Calculated properties

When the electrode reaction [WOCl(OH)₂(H₂O)₂](aq) + e⁻ → [WCl(OH)₄(H₂O)]⁻(aq) is calculated with PBE0-D3(BJ)/SMD//B3LYP-D4 with no outer waters and a literature proton hydration energy (remark: the same calculation in ωB97M-V/SMD missed its lab check; the method's mean absolute error on like measurements is 0.38 V), the standard-state reduction potential referenced to SHE is -1.12 V.